DFT results

amorphous InGaZnO4, Ga atom (bonded to 5 O; to 6 O without the defect; 2.54 Å from the defect) at an O vacancy (charge 0; the missing O was bonded to 1 In, 2 Ga and 1 Zn; nearest metals In at 1.6 Å, Zn at 2.0 Å, Ga at 2.3 Å, Ga at 2.5 Å and Ga at 2.8 Å) by LAK on r2SCAN geometries (remark: such values missed their lab check; a learned potential made the glass) -> ⁷¹Ga quadrupole coupling constant (C_Q) -17.5 MHz
4H-SiC (P63mc), Ga on Si's site next to interstitial C, 4H polytype, charge -1, Cs symmetry by RPBE at r2SCAN's lattice -> C-C bond distance at the defect site 1.355 angstrom
Pt3Y5 (P63/mcm, hexagonal), r2SCAN-relaxed structure by r2SCAN + SOC + Boltzmann transport with a constant mean free path (remark: the same calculation in r2SCAN missed its lab check; the mean Hall coefficient's sign depends on the scattering that is assumed; so anisotropic that a polycrystal's value can lie far from the mean) -> ordinary R_H (B ∥ a, B → 0, 295 K) 2.16 ×10⁻¹⁰ m³/C, weak-field ordinary Hall constant at 295 K for a c-axis field (positive if hole-like) -13.0 ×10⁻¹⁰ m³/C, direction-averaged ordinary low-field Hall coefficient R_H at 295 K (negative for electrons) -2.89 ×10⁻¹⁰ m³/C
Li/Al co-substituted wurtzite ZnO with cation-site fractions of 16.7% Li and 16.7% Al, zero stress, one Zn32Li8Al8O48 special quasirandom structure (SQS) by r2SCAN+rVV10 -> effective CN of O 3.7, average bond length of O 1.908 angstrom
a single Ru adatom on Ta(110) under 3% of biaxial compression by transition-state theory on PBEsol with r2SCAN+rVV10's prefactor (remark: not checked against measurements) -> single-path hopping rate in the most favourable direction at 25 °C 68 s⁻¹, single-path hopping rate in the most favourable direction at 100 °C 8400 s⁻¹, single-path hopping rate in the most favourable direction at 250 °C 2e+06 s⁻¹, single-path hopping rate in the most favourable direction at 400 °C 4.3e+07 s⁻¹
ML WS2 atop polar ML CuInP2S6, WS2 (2×2) on the copper side of the polar monolayer (1×1), the latter strained to match and polarized toward the interface by r2SCAN+rVV10 (remark: not checked against measurements) -> valence band offset (VBO) of WS2 measured upward from the polar layer's valence band edge 0.291 eV, WS2 VB edge position relative to E_vac below the polar layer -6.414 eV, CBO (WS2 CBM minus polar-layer CBM) 0.530 eV, WS2 CBM referenced to the vacuum level on the polar-layer side -4.478 eV
WOCl3 (P42/mnm) by RPBE//rev-vdW-DF2 (remark: not checked against measurements; has imaginary modes) -> Gibbs free energy of formation at 200 °C in the harmonic approximation, from solid W, O2 gas at 1 bar and Cl2 gas at 1 bar -0.820 eV/atom, Gibbs free energy of formation at 300 °C in the harmonic approximation, from solid W, O2 gas at 1 bar and Cl2 gas at 1 bar -0.756 eV/atom, Gibbs free energy of formation at 400 °C in the harmonic approximation, from solid W, O2 gas at 1 bar and Cl2 gas at 1 bar -0.692 eV/atom
wurtzite AlN with Zn on 8.33% of the cation sites and Zr on 8.33% of the cation sites, (0001) film at -2% biaxial strain, one quasi-random Al40Zn4Zr4N48 cell by r2SCAN+rVV10 (remark: not checked against measurements) -> unit-cell dimension a 3.101 angstrom, cell parameter c 5.082 angstrom
NO adsorbed on the Al/Sc-terminated Al3Sc(111) surface by optB88-vdW//rev-vdW-DF2 (remark: the same calculation in rev-vdW-DF2 missed its lab check) -> ΔE_ads (negative for stable adsorption) -3.31 eV, formation energy taking NH3(g), H2O(g) and H2(g) as reference states 0.79 eV
the aqueous cleavage of the Si-O bond of Si(CH3)2(OH)-OSi(OH)3 (a cluster model of a low-k organosilicate) by HF, 3 further explicit waters, etchant at 1 mol/L, associative path by LC-ωPBE-D3(BJ)/SMD//B3LYP-D4 (remark: this method missed its lab check) -> Gibbs free energy barrier at 25 °C (largest rise from the reactants or any preceding minimum) 88.1 kJ mol⁻¹, log10 of the Eyring rate constant per bond (s⁻¹) at 25 °C and 1 M etchant -2.6
single gas-phase pair of neutral Sr and Rh atoms, lowest potential curve found, separated-atom asymptote set to zero by scalar-relativistic CCSD(T) (remark: not checked against measurements) -> interaction potential at an internuclear distance of 1.6 Å 7.633 eV
RhCl* dissociation to Rh* and Cl* on Rh(211) at a preadsorbed Si coverage of 23.4 nm⁻², surface cell area 1.07 nm² by RPBE//rev-vdW-DF2 (remark: the layer has a lower arrangement that the search missed; the surface itself rearranges; the layer rearranges into a lower form than its reference; only an estimate, as no saddle converged; a reactant or product has no intact minimum; the top lies below the separated reactants or products) -> coverage-induced shift of the transition-state energy from its clean-surface value, both relative to the gas phase -2.02 eV
amorphous oxide with a metal composition of In:Ga:Zn = 3:1:2, O atom (bonded to 2 In and 2 Zn; 2.91 Å from the defect) at an O vacancy holding one H (charge -1; as H on metal; the missing O was bonded to 3 In; nearest metals In at 1.5 Å, In at 2.2 Å, Ga at 2.5 Å, In at 2.7 Å and In at 3.5 Å) by DFT-r2SCAN (remark: such values missed their lab check; a learned potential made the glass; it may ionize in a larger cell; metals trap two of the electrons, and in HSE06 such forms are almost never as stable as charge +1; includes a lasting rearrangement of the glass) -> ¹⁷O quadrupole coupling constant (C_Q) -2.11 MHz, EFG asymmetry parameter η 0.12
(NH2 + H)/Si(100)-(2×1) with one pair on every dimer and all pairs oriented alike along the row, band of the Si-N stretch of NH2 bonded to Si (mixed with the motion of the slab's own bonds; one mode per cell) at the reacting site before the step N-H* + SiMe3(NMe2) → N-SiMe3* + HNMe2, cell area 1.2 nm² by r2SCAN+rVV10 (remark: not checked against measurements; this method's intensities are noisy on Si and Ge, and weak ones by twofold or more) -> integrated IR absorption intensity per cell, polarised along the surface normal 9.9 km/mol
gaseous AsOCl2, name: dichlorooxoarsenic by ωB97M-V//ωB97X-D3(BJ) (remark: spin-contaminated) -> energy of the relaxed cation relative to the cation at the neutral geometry -1.09 eV
CH2CHCH2* → CH2CCH2* + H* on the Al-terminated θ-CuAl2(001) surface by harmonic transition-state theory on r2SCAN+rVV10//rev-vdW-DF2 (remark: the same calculation in rev-vdW-DF2 missed its lab check on barriers) -> log10 k_f(200 °C) in s⁻¹ 0.1, log10 k_f(300 °C) in s⁻¹ 2.4, log10 k_f(400 °C) in s⁻¹ 4.1, log10 of the reverse reaction rate per site in s⁻¹ at unit coverages and 300 °C 4.4
gas-phase dissociative ionization e⁻ + SnH2Me2 → SnH2Me⁺ + CH3 + 2 e⁻ by CCSD(T)//ωB97X-D3(BJ) (remark: not checked against measurements) -> thermodynamic threshold energy at 0 K 10.09 eV
amorphous In-Ga-Zn oxide (In:Ga:Zn = 4:1:1), O atom (bonded to 3 In; 2.56 Å from the defect) at interstitial H (charge +1; as a hydroxyl; nearest metals In at 2.7 Å, In at 2.7 Å, In at 2.8 Å, In at 3.0 Å and In at 3.1 Å) by HSE06 on r2SCAN geometries (remark: such values missed their lab check; a learned potential made the glass; the structure isn't a minimum in HSE06; includes a lasting rearrangement of the glass) -> ¹⁷O quadrupole coupling constant (C_Q) 5.22 MHz
elementary step SiBrI3* + * → SiI3* + Br* on Mo3Si(110) with Si termination by optB88-vdW//rev-vdW-DF2 (remark: not checked against measurements) -> reaction energy with each species adsorbed separately -0.38 eV
thermally activated (plasma-free) ALD of TaSi2 on TaSi2(10-12) with Si termination, exposures in the order Ta(CH3)3Cl2, SiCl4, H2, doses: 10 Pa for 2 s then 100 Pa for 10 s then 100 Pa for 10 s, with 5 s purges by a mean-field microkinetic model on r2SCAN+rVV10//rev-vdW-DF2 (worse than guessing on published processes) (remark: this model missed its lab check; the model has no sink for the precursor's carbon, so any that stays limits growth; saturation is unsure, as dense layers rebuild the surface; no growth of TaSi2, with solid TaC favoured; that may be false, as this functional puts deposition too far uphill) -> net Si GPC at 100 °C 0.00 atoms/nm², net Ta GPC at 100 °C 0.00 atoms/nm²
argutite (germanium dioxide), substitutional P on the Ge site (PGe), charge state +1, free-carrier scattering neglected, directionally averaged by HSE06 (partly with r2SCAN force constants) + T-matrix and Boltzmann transport (remark: the same calculation in r2SCAN missed its lab check on dopants that give free carriers; the defect's scattering is probably a little low) -> lattice heat conductivity for 1 × 10¹⁷ defects per cubic centimetre at 300 K 52.5 W/m-K, κ_lat(300 K) at a defect concentration of 1×10¹⁸ cm⁻³ 52.4 W/m-K, lattice thermal conductivity at 300 K for a defect concentration of 1 × 10¹⁹ cm⁻³ 51.7 W/m-K, lattice contribution to the thermal conductivity at 300 K with 1 × 10²⁰ defects per cm³ 46.3 W/m-K, lattice thermal conductivity at 300 K for a defect concentration of 1 × 10²¹ cm⁻³ 28.6 W/m-K
Ga-substitutional Zn in freestanding ML GaSe by rev-vdW-DF2 (remark: a lower bound, as the guest's own compounds aren't counted; not checked against measurements) -> zero-charge defect formation energy, gallium-rich growth conditions, bulk hcp Zn as reference phase 0.85 eV, zero-charge defect formation energy, selenium-rich growth conditions, bulk hcp Zn as reference phase -0.21 eV
Ru_2 on TiN(111) whose next N layer is fully replaced by O by r2SCAN+rVV10 (remark: an idealized termination; this method missed its lab check; reactions weren't searched for, so a lower one may exist) -> energy of the surface-bond-breaking configuration relative to the lowest-energy intact configuration -1.09 eV
splitting of surface-bound BHOCH(CH2N(CH3)2)(CH3) into surface-bound BOCH(CH2N(CH3)2)(CH3) and one hydrogen adatom on the (111) face of nickel by RPBE//rev-vdW-DF2 (remark: not checked against measurements) -> reaction energy with each species adsorbed separately -0.45 eV
anatase TiO2 with 1 Gd for Ti and 1 Ta for Ti in 8 formula units, lowest arrangement found, stress-free, space group P1, the ideal anatase cell's axes a ≤ b, single domain at 0 K and fixed strain by DFT-PBEsol (remark: the same calculation in r2SCAN+rVV10 missed its lab check; seems to include a switch that may be irreversible; the cell is polar, so this may be a frozen ferroelectric's response) -> b-axis large-signal dielectric constant κ for a ±1 MV/cm field swing 105, induced polarization along b at 1 MV/cm (stiffer sense) 4.61 μC cm⁻², stored energy density U under an electric field of 1 MV/cm in the less polarizable sense along b 2.26 J/cm³, b-axis polarization induced by a 1 MV/cm field of the softer polarity 13.86 μC cm⁻², volumetric capacitive energy density at 1 MV cm⁻¹ along b, for the field sign giving the larger induced polarization 2.50 J/cm³
a shorted capacitor of tetragonal (P4mm) PbZr0.5Ti0.5O3 (001) between NiO2-ended LaNiO3(001) electrodes, 17 cation planes thick, ending in PbO, ordered alloy, cubic perovskite LaNiO3 strained to fit the film, abrupt single-domain model by PBEsol with a finer k-mesh on r2SCAN+rVV10 geometries (remark: the same calculation in HSE06 missed its lab check; the electrode is strained by up to 5.1%; sensitive to spin; carriers spilled into the film in r2SCAN+rVV10, so barriers and fields reflect a pinned band edge, not the interface) -> electron Schottky barrier height with polarization pointing away from the interface 2.58 eV, electron SBH at the interface on the head side of the polarization vector 1.48 eV, Φ_p (P pointing away from the interface) -0.17 eV, hole barrier height for polarization directed toward the interface 0.93 eV
a Si dangling bond (backed by three O) with added OH near the interface of SiO2 on Si0.75Ge0.25(110) strained to Si, 4.3 Å into the amorphous SiO2 from interface 2 by DFT-r2SCAN (remark: one site in one model; shallow levels aren't counted; a lower structure may be missing) -> charge state stable throughout the band gap of Si0.75Ge0.25 0.00 e
the gas-phase reaction SiH2Cl2 + NH3 → SiH2Cl(NH2) + HCl by r2SCAN-D4//PBE0-D3(BJ) (remark: not checked against measurements; the saddle lies below the separated products; the barrier from the reactants' complex may be much higher) -> one-step barrier height in enthalpy at 298 K with respect to the free reactants 27.1 kJ mol⁻¹
α-cristobalite SiO2(101) surface with 4.9 single silanols/nm², etch step (*O)2TiF2 + HF(g) → (*O)TiF3 + *OH (HF breaking the Ti-O back bond; once the site has reacted with 1 HF; Ti in place of the reacting Si atom; the site also has a dative bond to *OH), 1.63 nm² surface cell by transition-state theory on HSE06-D3(BJ)//r2SCAN+rVV10 (remark: r2SCAN+rVV10 missed its lab check on barriers) -> log10 of the elementary-step rate per free surface site in s⁻¹ from the gas at p = 1 Torr and T = 250 °C 2.7, log10 of the elementary-step rate per free surface site in s⁻¹ from the gas at p = 1 Torr and T = 600 °C 2.6, log10(k/s⁻¹) for barrier crossing from the adsorbed state at 25 °C 2.7, log10(k/s⁻¹) for barrier crossing from the adsorbed state at 250 °C 7.0, log10(k/s⁻¹) for barrier crossing from the adsorbed state at 600 °C 9.2
2H-stacked WS2 (P63/mmc) in which tantalum substitutes for 3.12% of the tungsten atoms (impurity density 5.7×10²⁰ cm⁻³), neutral dopants periodically arranged in the layered bulk, cell fixed to the undoped r2SCAN+rVV10 one, spin-orbit interaction omitted by r2SCAN on r2SCAN+rVV10 geometries (remark: the same calculation in HSE06 missed its lab check) -> optical m* for p-type carriers 0.781 m0, unscreened Drude plasma energy 1.01 eV
cobalt (P63/mmc, hexagonal), cleavage along a (0001) plane doped with Ga at Co sites, gallium sheet concentration 4.78/nm², equivalent to 1 in every 4 primitive planar cells, neutral supercell, split at an interlayer distance of 1.98 Å by RPBE on rescaled PBEsol geometries (remark: not checked against measurements) -> change in work of separation per Ga solute atom vs. the undoped crystal, without surface relaxation -0.81 eV, ideal cleavage strength (rigid separation, estimated at the opening where the PBEsol stress peaks) 25.3 GPa, relative change in maximum cleavage stress compared with the pristine crystal, estimated at the PBEsol peak-stress separation -12.5 %
amorphous oxide with a metal composition of In:Ga:Zn = 2:1:2, O atom (bonded to 4 In; to 3 In without the defect; 2.79 Å from the defect) at an O vacancy (charge 0; the missing O was bonded to 3 In and 1 Ga; nearest metals Ga at 1.8 Å, In at 2.0 Å, In at 2.4 Å, In at 2.5 Å and Ga at 3.5 Å) by HSE06 on r2SCAN geometries (remark: such values missed their lab check; a learned potential made the glass) -> ¹⁷O quadrupole coupling constant (C_Q) -3.60 MHz